Simulation summary

According to DFT (PBEsol), wurtzite AlN co-doped with 12.5% Mg and 12.5% Zr on the cation sublattice, with the dopants filling adjacent basal planes one after another (no applied stress or strain, modeled with an Al₃₆Mg₆Zr₆N₄₈ cell) (remark: the same calculation in r2SCAN+rVV10 missed its lab check) has a thickness coupling coefficient kt² of 6.5 %.
According to r2SCAN meta-GGA, one F atom replacing one O atom in amorphous In-Ga-Zn oxide (In:Ga:Zn atomic ratio 2:1:1) (charge -1, as a fluoride ion, with two electrons trapped near it, with F bonded to Zn at 1.93 Å, Zn at 2.19 Å, In at 2.20 Å, In at 2.47 Å) (remark: a learned potential made the glass; in a larger cell the conduction band may take its electrons) has a wavenumber of the highest harmonic normal mode of the defect in a frozen host of 403 cm-1 and a net charge on that F (Bader partitioning) of -0.79 e.
According to rev-vdW-DF2, HCl/O-terminated TiN(111), O filling the next N layer, one in three O bearing H (undissociated, 1.08 molecules/nm²) (remark: not checked against measurements; an idealized termination) has an energy of adsorption, negative when adsorption is favorable of -0.53 eV.
According to r2SCAN meta-GGA, scandium substituting for hafnium in monoclinic hafnia (P2₁/c, #14) (charge state -1) has a smallest eigenvalue of the on-site force-constant matrix of Sc of 15.0 eV/Å², a Sc self-force constant in the principal direction of intermediate stiffness of 16.3 eV/Å² and an on-site spring constant k_max of scandium in the direction of greatest stiffness of 16.8 eV/Å².
According to DD-PBE0, interstitial Cl in amorphous In-Zn oxide (In:Zn = 1:3) (at a site where it rests at charge -1 as a chloride ion, with Cl bonded to Zn at 2.23 Å, Zn at 2.63 Å, Fermi level at the conduction band minimum, against ½Cl2) (remark: a learned potential made the glass; not checked against measurements; one site in one model) has an E^f (q = -1) of -0.51 eV.
According to harmonic transition-state theory on optB88-vdW//rev-vdW-DF2, the reaction CH3CH2CH* → CH3CH2C* + H* on Si-terminated hexagonal MoSi2(10-11) (remark: the same calculation in rev-vdW-DF2 missed its lab check on barriers) has a log10(k1/s⁻¹), forward step, T = 200 °C of 5.6, a log10(k1/s⁻¹), forward step, T = 300 °C of 6.9, a log10(k1/s⁻¹), forward step, T = 400 °C of 7.8 and a base-10 logarithm of the per-site reverse rate constant in s⁻¹ at 300 °C and unit coverages of 8.1.
According to CCSD(T)//ωB97X-D3(BJ), the gas-phase dissociation GaMe2(OSiH3) → GaMe2 + SiH3O (remark: not checked against measurements) has an energy required to break the bond at T = 0 K of 5.08 eV.
At the r²SCAN+rVV10 level, the reaction MoCl5 → MoCl4* + Cl* at a full inhibitor layer of (dimethylamino)trimethylsilane (bound by SiMe3(NMe2) → SiC4H12N* + CH3*; 0.9 per nm²) on bare amorphous Al2O3 (1.11 nm² cell) (remark: not checked against measurements; an unconfirmed saddle; one patch of a glass that a learned potential made) shows an ETS relative to the separated reactants of -0.98 eV and a transition-state energy relative to the adsorbed state of 0.41 eV.
At the RPBE//rev-vdW-DF2 level, the reaction TiHF3* → TiF3* + H* on Al-terminated Al3Ti(110) shows an energy barrier for the surface reaction from the adsorbed initial state of 0.83 eV.
At the PBEsol + Boltzmann transport level, Al-terminated P6322 Al5W(10-10) with a flat, clean surface (primitive surface cell) (remark: the same calculation in r2SCAN missed its lab check on pure metals) shows a non-specularity 1 − p of electron scattering (0 if specular) of 0.429, a dρ/d(1/t) per surface in the thick-film limit, averaged over transport directions of 22.93 μΩ cm nm, a resistivity increase due to surface scattering times film thickness, per surface, for thick films carrying current along [1-210] of 10.37 μΩ cm nm, a resistivity increase due to surface scattering times film thickness, per surface, for thick films carrying current along [0001] of 35.72 μΩ cm nm, a 1 - p, unrelaxed (0 for a specular surface) of 0.447 and a (ρ_film − ρ0)·t/2 for a thick film with two identical, totally diffuse surfaces of 53.48 μΩ cm nm.
At the r²SCAN+rVV10 level, AlMe3 adsorbed on β-Si3N4(10-10) with 4.5 NH2 and 4.5 NH per nm² (undissociated, 0.76 molecules/nm²) (remark: not checked against measurements) shows an Ead with ½ E(Al2Me6) as the gas-phase reference of -1.05 eV.
At the r²SCAN+rVV10 level, Ga-substituted polar orthorhombic ZrO₂ with Ga on 6.25% of cation sites and 1.56% of the O sites vacant to compensate it ((111)-oriented film, ε = 0% (biaxial), one Zr₃₀Ga₂O₆₃ special quasirandom structure, monodomain, x1 along the long cell axis, x3 along P referenced to fluorite) (remark: not checked against measurements) shows a stiffness coefficient C11 of 321 GPa, a stiffness coefficient C22 of 379 GPa, a stiffness coefficient C33 of 387 GPa, a stiffness coefficient C23 of 130 GPa, a stiffness coefficient C13 of 102 GPa and a stiffness coefficient C12 of 128 GPa.